Relaxed structures from a DFT study of Fe on Al's site in AlN (P63mc)

They can include metastable forms, forms that only their symmetry keeps from distorting, and reference structures, such as a clean host or a free molecule. Many lattices were held, and may come from another functional. Learned potentials proposed many of the starting structures, and made any amorphous part.

A supercell with the defect (79 Al, 1 Fe and 80 N atoms, net moment 5 μB), relaxed in HSE06:
160
Lattice="-12.4285 0 0 6.2142 -5.3817 9.9579 -1.5536 13.4542 0" pbc="T T T"
Al -12.437 1.807 0.002
Al -9.313 1.806 0.002
Al -6.213 1.794 -0.001
Al -3.108 1.795 0
Al -10.875 4.485 0
Al -7.764 4.488 0.001
Al -4.661 4.484 0
Al -1.557 4.489 0
Al -12.429 7.174 0
Al -9.319 7.17 0.001
Al -6.213 7.176 0
Al -3.111 7.172 0
Al -10.868 9.852 0.001
Al -7.767 9.866 -0.001
Al -4.662 9.867 -0.001
Al -1.56 9.853 0.001
Al -9.308 12.558 0.002
Al -6.214 12.558 0.001
Al -3.12 12.559 0.002
N -7.766 -0.898 1.902
N -4.661 -0.897 1.902
N -1.555 -0.897 1.902
N -9.321 1.795 1.902
N -6.215 1.792 1.9
N -3.107 1.793 1.901
N -0.001 1.795 1.903
N -10.875 4.484 1.901
N -7.766 4.485 1.902
N -4.661 4.483 1.901
N -1.554 4.485 1.901
N -9.321 7.173 1.902
N -6.214 7.175 1.901
N -3.108 7.174 1.901
N 0 7.175 1.901
N -10.874 9.864 1.901
N -7.768 9.866 1.901
N -4.661 9.867 1.901
N -1.554 9.864 1.901
N -10.875 -0.897 1.963
Al -10.875 0.908 2.501
Al -7.768 0.897 2.491
Al -4.66 0.897 2.49
Al -1.553 0.897 2.491
Al -9.321 3.59 2.49
Al -6.214 3.586 2.488
Al -3.107 3.587 2.489
Al -0.001 3.59 2.491
Al -10.875 6.278 2.489
Al -7.766 6.278 2.49
Al -4.661 6.278 2.49
Al -1.553 6.279 2.489
Al -9.32 8.968 2.489
Al -6.214 8.97 2.489
Al -3.108 8.968 2.489
Al 0 8.97 2.491
Al -10.866 11.655 2.501
Al -7.766 11.661 2.49
Al -4.662 11.661 2.49
Al -1.562 11.655 2.501
N -9.317 -1.796 4.399
N -6.214 -1.792 4.39
N -3.108 -1.792 4.39
N -0.005 -1.796 4.399
N -7.768 0.897 4.392
N -4.661 0.897 4.391
N -1.553 0.897 4.392
N 1.553 0.903 4.399
N -9.322 3.588 4.39
N -6.214 3.586 4.388
N -3.106 3.587 4.389
N -0.001 3.589 4.392
N -7.767 6.279 4.391
N -4.661 6.278 4.391
N -1.553 6.279 4.389
N 1.553 6.279 4.389
N -9.322 8.97 4.388
N -6.214 8.97 4.391
N -3.107 8.97 4.388
N 0 8.97 4.391
Al -7.766 -0.896 4.983
Al -4.661 -0.897 4.98
Al -1.555 -0.896 4.983
Al 1.553 -0.897 4.975
Al -9.32 1.795 4.983
Al -6.214 1.793 4.979
Al -3.107 1.793 4.979
Al -0.002 1.796 4.983
Al -7.767 4.482 4.976
Al -4.661 4.482 4.975
Al -1.554 4.485 4.979
Al 1.553 4.485 4.98
Al -9.323 7.176 4.975
Al -6.214 7.176 4.978
Al -3.106 7.176 4.975
Al 0 7.175 4.979
Al -7.77 9.868 4.976
Al -4.659 9.868 4.976
Al -1.554 9.864 4.983
Al 1.554 9.864 4.983
N -6.218 -3.586 6.874
N -3.103 -3.586 6.874
N 0.001 -3.589 6.882
N 3.107 -3.589 6.882
N -7.768 -0.896 6.882
N -4.66 -0.898 6.881
N -1.553 -0.896 6.882
N 1.553 -0.898 6.878
N -6.214 1.792 6.88
N -3.107 1.792 6.88
N -0.001 1.795 6.882
N 3.107 1.793 6.882
N -7.768 4.479 6.874
N -4.66 4.479 6.874
N -1.554 4.484 6.88
N 1.554 4.484 6.88
N -9.325 7.177 6.874
N -6.214 7.175 6.882
N -3.104 7.177 6.874
N 0 7.175 6.878
Al -6.215 -1.793 7.469
Al -3.106 -1.793 7.47
Al 0.001 -1.794 7.467
Al 3.106 -1.793 7.467
Al -7.768 0.898 7.47
Al -4.66 0.897 7.469
Al -1.553 0.897 7.47
Al 1.553 0.896 7.468
Al -6.214 3.587 7.466
Al -3.107 3.586 7.469
Al 0 3.589 7.47
Al 3.107 3.587 7.469
Al -7.775 6.274 7.455
Al -4.653 6.274 7.455
Al -1.553 6.279 7.468
Al 1.553 6.279 7.468
Al -6.214 8.978 7.456
Al -3.107 8.969 7.467
Al 0 8.969 7.469
Al 3.107 8.97 7.467
N -4.661 -4.419 9.348
N -7.823 6.246 9.348
N -4.605 6.246 9.347
N -1.553 -4.484 9.369
N 1.554 -4.484 9.37
N 4.66 -4.483 9.37
N -6.219 -1.784 9.37
N -3.102 -1.784 9.37
N 0.001 -1.794 9.369
N 3.106 -1.793 9.369
N -4.66 0.898 9.37
N -1.551 0.897 9.37
N 1.552 0.895 9.369
N 4.659 0.899 9.37
N -6.214 3.587 9.368
N -3.102 3.578 9.369
N 0.001 3.588 9.37
N 3.101 3.58 9.37
N -1.546 6.278 9.369
N 1.546 6.279 9.369
Fe -6.214 7.176 9.952
